Simulation summary

Calculations on an ordered monolayer of the amine C18H39N (R-NH2 → RNH2*, R = octadecyl) on (111) face of bare platinum with rev-vdW-DF2 (remark: not checked against measurements; a small difference, which magnifies errors) yield a grafting energy per additional molecule between grafting densities of 3.75 and 4.28 nm⁻² (negative = favourable) of -1.7 eV and a grafting energy per additional molecule between grafting densities of 4.28 and 5.00 nm⁻² (negative = favourable) of -1.3 eV.
With optB88-vdW on rev-vdW-DF2 geometries, we obtain for an ordered monolayer of the sulfonic acid C10H5F17O3S (R-SO3H → RSO3* + H*, R = 1H,1H,2H,2H-perfluorodecyl, H* on a surface anion) on clean TiO2 anatase (101) (remark: not checked against measurements; a small difference, which magnifies errors) a grafting energy per additional molecule between grafting densities of 2.07 and 2.58 nm⁻² (negative = favourable) of -3.6 eV and a grafting energy per additional molecule between grafting densities of 2.58 and 3.45 nm⁻² (negative = favourable) of -2.9 eV.